Calculated properties

Formula, Theory, Result
insertion reaction Ta(CH3)3Cl2 + GeH2 → Ta(GeH2CH3)(CH3)2Cl2 in the gas phase, ωB97X-D3(BJ), "r_Ta–C (broken bond, product geometry) 3.96 Å; Mayer bond order (MBO) of the cleaved Ta–C bond in the product 0.00; r(Ta–Ge) for the bond formed in the product 2.65 Å; BO_Mayer(Ta–Ge) of the new bond in the product 0.99; r(Ge–C) for the bond formed in the product 1.96 Å; BO_Mayer(Ge–C) of the new bond in the product 1.07"
reaction of Ta(CH3)3Cl2 with HI to form Ta(CH3)2Cl2I and CH4 in the gas phase, ωB97X-D3(BJ), r(Ta–C) of the reacting bond in the first reactant 2.14 Å; Mayer bond order of the reacting Ta-C bond in the first reactant 1.10; Ta partial charge in the first reactant (Hirshfeld scheme) 0.68 e; H–I interatomic distance for the bond undergoing reaction in the second reactant 1.61 Å; H–I Mayer bond order in the second reactant (reacting bond) 0.99